crystal, symmetry, case, functional, remark, result
Cr₂TiTa₂C₅, R3m, "Mn_{Ti}, substituted fraction x = 1/4", DFT-r2SCAN, not the ground state, "near-Fermi-level density of states (DOS, window half-width ≈ 0.4 eV) 0.323 states/eV per atom; spin polarisation near the Fermi level 31.35 %; highest spin magnetic moment among all atomic sites 2.853 μB"
SrCu₂SnSb₂, P3̄m1, -, DFT-PBEsol, -, "near-Fermi-level density of states (DOS, window half-width ≈ 0.4 eV) 0.201 states/eV per atom"